Calculated properties

formula & symmetry & system & theory & remark & result \\
\hline
WC & P6̄m2 & random distribution of carbon vacancies, defect-to-lattice-site ratio 5.9:100, corresponding to 12% of the carbon positions & GGA-PBEsol & - & density 15.8 g/cm³; volume change from the perfect crystal with as many sites (uncertain by 0.5 points or more) -0.9 % \\
Hf₀.₅Zr₀.₅O₂, polar orthorhombic phase (Pca21) & - & (111) film, equibiaxial strain -3%, one SQS realization, cell contents Hf₁₆Zr₁₆O₆₄ & r²SCAN+rVV10 & - & density 8.570 g/cm³; effective polar phonon frequency 327 cm-1 \\
wurtzite AlN with Zn on 16.7% of the cation sites and Ti on 16.7% of the cation sites & - & (0001) film at 0% biaxial strain, one quasi-random Al32Zn8Ti8N48 cell & r²SCAN+rVV10 & - & density 3.876 g/cm³; effective polar phonon frequency (perpendicular to c) 612 cm-1; effective polar phonon frequency (along c) 538 cm-1 \\
monoclinic P21/c HfO₂ co-doped with La (6.25%) and Nb (6.25%) on the cation sublattice & - & epitaxially strained to the (001) plane of the polar phase at -2% biaxial strain, in its own lowest-energy orientation, single Hf₂₈La₂Nb₂O₆₄ SQS & r²SCAN+rVV10 & - & density 9.917 g/cm³; effective polar phonon frequency 343 cm-1 \\
tetragonal (P42/nmc) HfO2 with La on 6.25% of the cation sites and compensating vacancies on 1.56% of the O sites & - & clamped to the polar phase's (111) plane at -3% biaxial strain, in its own lowest orientation, one quasi-random Hf30La2O63 cell & r²SCAN+rVV10 & the tetragonal cell is distorted, and is tetragonal only on average & density 10.381 g/cm³; effective polar phonon frequency 235 cm-1 \\
wurtzite-structure Ga₀.₇₅Sc₀.₂₅N with 6.25% anion-site occupancy by oxygen and 2.08% charge-compensating metal-site vacancies & - & 0 GPa, Ga₃₅Sc₁₂N₄₅O₃ quasirandom supercell, single configuration & r²SCAN+rVV10 & - & density 5.274 g/cm³; effective polar phonon frequency (perpendicular to c) 542 cm-1; effective polar phonon frequency (along c) 459 cm-1 \\
Ca-Hf co-doped wurtzite AlN with 4.17% Ca and 4.17% Hf on the cation sites & - & 0 GPa, Al₄₄Ca₂Hf₂N₄₈ quasirandom supercell, single configuration & r²SCAN+rVV10 & - & density 3.686 g/cm³; effective polar phonon frequency (perpendicular to c) 651 cm-1; effective polar phonon frequency (along c) 576 cm-1 \\
wurtzite AlN with Hf on 6.25% of the cation sites and compensating vacancies on 2.08% of the cation sites & - & (0001) film at +2% biaxial strain, one quasi-random Al44Hf3N48 cell & r²SCAN+rVV10 & - & density 3.793 g/cm³; effective polar phonon frequency (perpendicular to c) 622 cm-1; effective polar phonon frequency (along c) 553 cm-1 \\
TaC & Fm-3m & randomly placed C vacancies, 12.0 per 100 lattice sites, or 24% of the C sites & GGA-PBEsol & - & density 14.8 g/cm³; volume change from the perfect crystal with as many sites (uncertain by 0.5 points or more) -2.5 % \\
polar orthorhombic (Pca21) ZrO₂ with La on 6.25% of the cation sites and Ta on 6.25% of the cation sites & - & (001) film, equibiaxial strain 0%, one SQS realization, cell contents Zr₂₈La₂Ta₂O₆₄ & r²SCAN+rVV10 & - & density 6.347 g/cm³; effective polar phonon frequency 289 cm-1 \\
tetragonal P42/nmc HfO₂ with Sc substituting 18.8% of the cation sites and charge-compensating vacancies on 4.69% of the O sites & - & 0 GPa, Hf₂₆Sc₆O₆₁ quasirandom supercell, single configuration & r²SCAN+rVV10 & the tetragonal cell is distorted, and is tetragonal only on average; nearer to cubic than to tetragonal & density 9.378 g/cm³; effective polar phonon frequency 285 cm-1 \\
tetragonal (P42/nmc) Hf0.5Zr0.5O2 with Gd on 6.25% of the cation sites and compensating vacancies on 1.56% of the O sites & - & stress-free, one quasi-random Hf15Zr15Gd2O63 cell & r²SCAN+rVV10 & the tetragonal cell is distorted, and is tetragonal only on average; the atoms moved further after the cell was relaxed, which leaves some stress & density 8.288 g/cm³ \\
polar Pca2₁ phase of HfO₂ with 6.25 cat.% Sc and F on 3.12% of anion sites & - & 0 GPa, Hf₃₀Sc₂O₆₂F₂ quasirandom supercell, single configuration & r²SCAN+rVV10 & - & density 10.143 g/cm³; effective polar phonon frequency 313 cm-1 \\
monoclinic (P21/c) HfO2 with Ba on 3.12% of the cation sites and compensating vacancies on 1.56% of the O sites & - & clamped to the polar phase's (001) plane at +3% biaxial strain, in its own lowest orientation, one quasi-random Hf31BaO63 cell & r²SCAN+rVV10 & - & density 9.878 g/cm³; effective polar phonon frequency 329 cm-1 \\
polar o-HfO₂ (Pca2_1) with a cation sublattice that is 12.5% V and 3.12% vacant, the vacancies compensating the V & - & 0 GPa, Hf₂₇V₄O₆₄ quasirandom supercell, single configuration & r²SCAN+rVV10 & - & density 9.482 g/cm³; effective polar phonon frequency 288 cm-1 \\
tetragonal P42/nmc HfO₂ with Gd substituting 6.25% of the cation sites and charge-compensating vacancies on 1.56% of the O sites & - & epitaxially strained to the (111) plane of the polar phase at -2% biaxial strain, in its own lowest-energy orientation, single Hf₃₀Gd₂O₆₃ SQS & r²SCAN+rVV10 & the tetragonal cell is distorted, and is tetragonal only on average & density 10.318 g/cm³; effective polar phonon frequency 252 cm-1 \\
Ca-Si co-doped wurtzite AlN with 8.33% Ca and 8.33% Si on the cation sites & - & (0001) film, equibiaxial strain +3%, one SQS realization, cell contents Al₄₀Ca₄Si₄N₄₈ & r²SCAN+rVV10 & - & density 3.137 g/cm³; effective polar phonon frequency (perpendicular to c) 582 cm-1; effective polar phonon frequency (along c) 550 cm-1 \\
wurtzite Al0.75Sc0.25N with La on 16.7% of the cation sites & - & (0001) film at -1% biaxial strain, one quasi-random Al28Sc12La8N48 cell & r²SCAN+rVV10 & - & density 4.215 g/cm³; effective polar phonon frequency (perpendicular to c) 489 cm-1; effective polar phonon frequency (along c) 428 cm-1 \\
solid Cd(C11H22N2PSSe)2 (C11H22N2PSSe has SMILES CC(C)P(=S)(N=C([Se-])N1CCCC1)C(C)C) & - & crystalline molecular solid, P1̄, 2 formula units per primitive unit cell, crystallographic disorder removed in the model & rev-vdW-DF2 & - & density 1.687 g/cm³ \\
solid In2(C6H9F3NO)2(Me)4 (C6H9F3NO has SMILES CC(C)(C)N=C([O-])C(F)(F)F) & - & hypothetical molecular solid isotypic with the aluminum analogue, ordered approximant of a disordered crystal, P21/c, Z(primitive) = 2 & rev-vdW-DF2 & - & density 1.793 g/cm³; lattice constant along the unique axis 15.262 Å \\
polar Pca2₁ phase of ZrO₂ with 6.25 cat.% Ce & - & (001) film, equibiaxial strain -2%, one SQS realization, cell contents Zr₃₀Ce₂O₆₄ & r²SCAN+rVV10 & - & density 6.264 g/cm³; effective polar phonon frequency 314 cm-1 \\
Ru & P6₃/mmc & random distribution of interstitial nitrogen, defect-to-lattice-site ratio 12.0:100 & GGA-PBEsol & - & density 12.1 g/cm³; volume change from the perfect crystal with as many sites (uncertain by 0.5 points or more) 6.8 % \\
solid Co(C6H10)(C5H5) (C6H10 has SMILES C=C(C)C(=C)C) & - & molecular solid, P21/c, 4 f.u. per primitive cell & rev-vdW-DF2 & - & density 1.475 g/cm³; lattice constant along the unique axis 7.443 Å; lowest optical phonon wavenumber at Γ 26 cm-1 \\
monoclinic (P21/c) Hf0.5Zr0.5O2 with La on 12.5% of the cation sites and compensating vacancies on 3.12% of the O sites & - & clamped to the polar phase's (111) plane at +2% biaxial strain, in its own lowest orientation, one quasi-random Hf14Zr14La4O62 cell & r²SCAN+rVV10 & - & density 7.867 g/cm³; effective polar phonon frequency 311 cm-1 \\